{"compound": "PdAg5", "space_group": "Cmmm", "system": "substitutional Co impurity at the Pd site, 1/6 substitution", "method": "r²SCAN", "remark": "doubtful", "ΔE_sub [eV]": 1.40}
{"compound": "Sc3Se2S2", "space_group": "C2/m", "method": "GGA-PBEsol", "density of states within about 0.2 eV of the Fermi energy [states/eV per atom]": 0.280}
{"compound": "TiTa2NbC4", "space_group": "I-4m2", "system": "(100) surface, 11.0 Å film", "method": "r²SCAN", "computed electronic band gap [eV]": 0.00}
{"compound": "MnNi3Zn2", "space_group": "P4/mmm", "system": "substitutional Al impurity at the Zn site, 1/8 substitution", "method": "GGA-PBEsol", "ΔE_sub [eV]": -0.85}
{"compound": "RhCu8", "space_group": "I4/mmm", "system": "substitutional Pt impurity at the Cu site (next to 10 Cu and 2 Rh), 1/24 substitution", "method": "HSEsol", "density of states within about 0.4 eV of the Fermi energy [states/eV per atom]": 0.311}
{"compound": "(001) ScAu3 surface", "space_group": "Pmmn", "system": "10.0 Å slab", "method": "HSE", "density of states within about 0.2 eV of the Fermi energy [states/eV per atom]": 0.347}
{"compound": "TiRh2Al", "space_group": "I4/mmm", "system": "neutral Rh vacancy defect, 32-atom simulation cell", "method": "r²SCAN", "largest atomic shift in the host crystal [angstrom]": 0.093}
{"compound": "NiCo2Ge2", "space_group": "P-6m2", "system": "(11-20) surface, 7.7 Å film", "method": "LDA", "remark": "not the ground state", "density of states within about 0.2 eV of the Fermi energy [states/eV per atom]": 1.046, "spin polarisation near the Fermi level [%]": -36.36, "largest atomic spin magnetic moment [μB]": 0.882}
{"compound": "SiGe", "space_group": "Pnnm", "method": "HSE", "computed electronic band gap [eV]": 1.14, "measured": "Si0.5Ge0.5 (alloy, amorphous): optical gap = 1.45 eV (film, hydrogenated a-Si,Ge:H, about 50 at.% Ge, glow discharge, Tauc plot)"}
{"compound": "Ca2Zn7Ga", "space_group": "P-4m2", "system": "neutral Ga self-interstitial, 30-atom simulation cell", "method": "r2SCAN+D3(BJ)-ATM", "density of states within about 0.4 eV of the Fermi energy [states/eV per atom]": 0.371}
{"compound": "Bi4V2O11", "space_group": "P-1", "system": "substitutional W impurity at the vanadium site, 1/4 substitution", "method": "HSE", "ΔE_sub [eV]": 1.69}
{"compound": "LaPdGeP", "space_group": "P4/nmm", "method": "rev-vdW-DF2", "density of states within about 0.2 eV of the Fermi energy [states/eV per atom]": 0.508}
{"compound": "HgZn3O4", "space_group": "Pmn21", "system": "substitutional N impurity at the O site (site 2 of 3), 1/16 substitution", "method": "r²SCAN", "ΔE_sub [eV]": 4.38}
{"compound": "VPt2SSe5", "system": "neutral Pt vacancy defect (next to 6 Se) in a sheet, 27-atom simulation cell", "method": "r²SCAN", "net spin magnetization integrated over the cell [μB]": 3, "largest atomic spin magnetic moment [μB]": 1.469}
{"compound": "FrRb4H5", "space_group": "Immm", "system": "substitutional Cl impurity at the H site (site 1 of 3), 1/15 substitution", "method": "PET-MAD-S 1.6 (machine-learned potential)", "ΔE_sub [eV]": -3.91}
{"compound": "Ta3In", "system": "(110) surface slab, ≈7 Å thick, In → Pb substitution at the outermost In sites", "method": "mBEEF", "computed electronic band gap [eV]": 0.00}
{"compound": "YTaN2", "space_group": "Pnma", "method": "PET-MAD-S 1.6 (machine-learned potential)", "Voigt–Reuss–Hill shear modulus [GPa]": 134.1, "Young's modulus (Voigt–Reuss–Hill average) [GPa]": 330.1, "Voigt-Reuss-Hill Poisson ratio ν_VRH": 0.231, "longitudinal acoustic velocity (polycrystalline average) [km/s]": 6.232, "transverse sound velocity v_t of the polycrystalline aggregate [km/s]": 3.686, "θ_D from the mean sound velocity [K]": 523.4}
{"compound": "(010) Sc2CoSiGe surface", "space_group": "C2/m", "system": "7.8 Å slab", "method": "r²SCAN", "work function φ [eV]": 4.12}
{"compound": "Ta2Nb5", "system": "(0001) surface slab, t_film ≈ 13 Å, surface ∥ parent {111}_cubic, outermost Ta → Mo", "method": "GGA-PBEsol", "work function φ [eV]": 4.20}
{"compound": "Zn8SSe7", "space_group": "P1", "system": "neutral Zn vacancy (site 4 of 6), 32-atom cell, from the pure elements", "method": "GGA-PBEsol", "defect formation energy [eV]": 3.20}
{"compound": "(001) Pd6AuZn2 surface", "space_group": "Fmmm", "system": "12.0 Å slab", "method": "HSEsol", "density of states within about 0.2 eV of the Fermi energy [states/eV per atom]": 0.344}
{"compound": "CoNi2Te2", "space_group": "Ibam", "method": "HSE", "density of states within about 0.2 eV of the Fermi energy [states/eV per atom]": 0.340}
{"compound": "(11-20) SrLaAsS surface", "space_group": "R3m", "system": "8.6 Å slab", "method": "N12-SX", "IP [eV]": 3.86}
{"compound": "bismuth selenoiodide (BiSeI)", "space_group": "P21/m", "system": "nanosheet, 1L nanosheet", "method": "HSE06+D3", "CBM effective mass [m_e]": 0.24}